Simulation summary

Calculations on Al6CuSb2 (space group P-62m, #189) with LDA (remark: doubtful: it includes the strain energy of another functional's geometry) yield an enthalpy of formation of 0.08 eV per atom.
With WC, we obtain for BeHg3SeTe3 (space group Amm2) (remark: doubtful: it includes the strain energy of another functional's geometry) an enthalpy of formation of -0.20 eV per atom.
Calculations on C6H8B2O4 (space group P-1, #2) with HSE06+D3(BJ) (remark: doubtful: it includes the strain energy of another functional's geometry) yield an enthalpy of formation of -0.73 eV per atom.
Calculations on Na2CsAs (space group R-3m, #166) with rSCAN (remark: doubtful: it includes the strain energy of another functional's geometry) yield an enthalpy of formation of -0.46 eV per atom.
Calculations on Pd8IrCoNb2 (space group P-4m2, #115) with r2SCAN (remark: doubtful) yield an enthalpy of formation of 0.05 eV per atom.
With r2SCAN, we obtain for Ni12MgSi3 (space group P4/mmm) an enthalpy of formation of -0.33 eV per atom.
With optB88-vdW, we obtain for Cu3FeNb4 (space group P4/mmm, #123) (remark: doubtful: it includes the strain energy of another functional's geometry) an enthalpy of formation of 0.09 eV per atom.
Calculations on IrSnTe (space group P21/c) with LDA (remark: doubtful: it includes the strain energy of another functional's geometry) yield an enthalpy of formation of -0.37 eV per atom.
With r2SCAN, we obtain for ZrW3O8 (space group Cm) an enthalpy of formation of -2.20 eV per atom.
With LDA, we obtain for Ag2CdGeTe3S (space group Cm) (Cm order with 50% unlike pairs) (remark: doubtful: it includes the strain energy of another functional's geometry) an enthalpy of formation of -0.07 eV per atom.
Calculations on Ge9Sn (space group I-4, #82) with AM05 yield an enthalpy of formation of 0.01 eV per atom.
Calculations on Hg2Zn2SSe3 (space group R3m, #160) with PET-OMat-S (machine-learned potential) yield an enthalpy of formation of -0.43 eV per atom.
With HSE06, we obtain for AuLaCa2Te4 (space group P2/m, #10) (remark: doubtful: it includes the strain energy of another functional's geometry) an enthalpy of formation of -1.36 eV per atom.
With PBEsol, we obtain for Cu3CoFe4B4 (space group Amm2, #38) an enthalpy of formation of -0.15 eV per atom.
With r2SCAN, we obtain for Au3BiSe4 (space group C2/m) an enthalpy of formation of -0.11 eV per atom.
With AM05, we obtain for SnSi4CGe4 (space group I-4m2, #119) (remark: doubtful: it includes the strain energy of another functional's geometry) an enthalpy of formation of 0.28 eV per atom.
Calculations on Ni3Co3FeMn (space group P4mm, #99) with LDA (remark: doubtful: it includes the strain energy of another functional's geometry) yield an enthalpy of formation of 0.02 eV per atom.
With mBEEF, we obtain for NaRbPo (space group P4/nmm, #129) an enthalpy of formation of -0.96 eV per atom.
Calculations on SnNiRu2 (space group P4/mmm, #123) with HSE06 (remark: doubtful: it includes the strain energy of another functional's geometry) yield an enthalpy of formation of 0.06 eV per atom.
With r²SCAN+rVV10, we obtain for Zn3Sn2MgO6 (space group P4mm, #99) an enthalpy of formation of -1.54 eV per atom.
Calculations on CsY2TlSe4 (space group P-6m2) with WC yield an enthalpy of formation of -1.69 eV per atom.
Calculations on Ni4FeV (space group Cmmm, #65) with r2SCAN (remark: doubtful) yield an enthalpy of formation of -0.09 eV per atom.
With mBEEF, we obtain for CuNi2Te6 (space group C2/m, #12) (remark: doubtful: it includes the strain energy of another functional's geometry) an enthalpy of formation of -0.18 eV per atom.
With MACE-MPA-0 (machine-learned potential), we obtain for Sn5S2Se2Te (space group R3m, #160) an enthalpy of formation of -0.39 eV per atom.